Computed values

At the r2SCAN with HSE06 band edges level, O vacancy in BaCaO2 (Pnma) (site 4c at 0.16 0.25 0.75) (remark: further charges may be stable) shows a full width at half maximum of the emission band at room temperature for hole capture at charge +1 of 0.52 eV.

At the hybrid DFT (HSE06) level, an Y<sub>2</sub>ZnS<sub>4</sub>(100) slab (Pnma) (terminated by Y over 2 S, from the bulk band edges) shows an electron affinity of 3.69 eV.

At the DFT (r2SCAN) level, the (001) surface of CaFe2As2 (I4/mmm) (ending in half a plane of Ca over As) shows a magnetic moment within the atomic spheres of the uppermost Fe atoms of 2.83 μB.

At the r2SCAN with HSE06 band edges level, the Ce<sub>Sr</sub> defect in SrWON<sub>2</sub> (P1) (Wyckoff 1a, (x, y, z) = (0.74, 0.77, 0.75), μ<sub>i</sub> fixed by the compound's decomposition products) (remark: further charges may be stable) shows a formation energy with the Fermi level at midgap of -0.76 eV.